Within PET-OMat-S (machine-learned potential), Mg2Si (Fm-3m, #225) (under uniaxial strain of -1.5% in the [001] direction) is found to have a strain energy per atom of 1.719 meV atom⁻¹ and a σ_uniaxial (tensile > 0) of -1.671 GPa.

Within rigid-ion Morse (force field), rutile GeO2 (P42/mnm) (+1.5% biaxial strain in the (100) plane) is found to have a strain energy per atom of 6.839 meV atom⁻¹ and an average of the two in-plane principal stresses (tension taken as positive) of 7.628 GPa.